DFT results

At the HLE16 level, BaZrAs2O8 in P-3m1, trigonal (remark: doubtful) shows a conduction-band effective mass of 0.89 m_0. At the optB86b-vdW level, Ca2SnS3 in Immm, orthorhombic (remark: doubtful: the cell's symmetry or starting geometry may have kept it from a lower structure) shows a conduction-band effective mass of 0.22 m_0. According to DFT-PBEsol, Sr4SnPbO8 in C2/m has a conduction-band effective mass of 0.50 m_0. At the DFT (r2SCAN) level, CsCdAs in P4/nmm, tetragonal shows a conduction-band effective mass of 0.23 m_0. At the MGGAC level, LiLaNI in R3m, rhombohedral shows a conduction-band effective mass of 0.90 m_0. At the SG4 level, Cd3Zn2SeTe4 in I-4m2, tetragonal shows a conduction-band effective mass of 0.07 m_0. According to DFT-PBEsol, Cu3AlGa2S6 in C2/m, monoclinic (remark: doubtful) has a conduction-band effective mass of 0.32 m_0. At the DFT-PBEsol level, LaBiScAlO6 in R3 shows a conduction-band effective mass of 0.45 m_0.